Task: estimate the r2SCAN+rVV10 result for Cs3RbAg2P2 [Pm].
Answer: formation energy per atom -0.4 eV atom⁻¹

Q: What does r²SCAN give for La3B4 [Immm]?
A: The formation energy per atom is -0.4 eV atom⁻¹.

Q: What does r²SCAN give for SrZn2SnSi [I4mm]?
A: The formation energy per atom is -0.3 eV atom⁻¹.

Task: estimate the r²SCAN result for CuNbSe2 [P21/m].
Answer: formation energy per atom -0.7 eV atom⁻¹

Q: What does r2SCAN+rVV10 give for Na2PbReCl8 [P2/m]?
A: The formation energy per atom is -1.4 eV atom⁻¹.

Q: What does r²SCAN give for Ca3PdAg2 [Cmmm]?
A: The formation energy per atom is -0.4 eV atom⁻¹.

Task: estimate the r²SCAN result for Gd3AcV4O16 [C222].
Answer: formation energy per atom -3.2 eV atom⁻¹

Q: What does r²SCAN give for SrO2 (strontium peroxide) [Immm]?
A: The formation energy per atom is -2.1 eV atom⁻¹.
Experiment gives SrO2 (I4/mmm) a formation enthalpy of -640 kJ/mol (298 K).

Task: estimate the r2SCAN+rVV10 result for Tl3NpSn2S6 [C2/m].
Answer: formation energy per atom -0.8 eV atom⁻¹

Task: estimate the r²SCAN result for LaCo3Si2 [P6/mmm].
Answer: formation energy per atom -0.5 eV atom⁻¹

Q: What does r²SCAN give for YAuSnS3 [Cmcm]?
A: The formation energy per atom is -1.2 eV atom⁻¹.

Task: estimate the r²SCAN result for PtAuZn2 [I4/mmm].
Answer: formation energy per atom -0.4 eV atom⁻¹